Computed values

1. Au2In2Sb [No. 164]: HSE06 volume 24.2 Å³/atom
2. D019 Ti3In [P63/mmc]: LDA (VWN) (remark: doubtful: it includes the strain energy of another functional's geometry) energy per atom referenced to the Pm-3m structure -2.27 meV/atom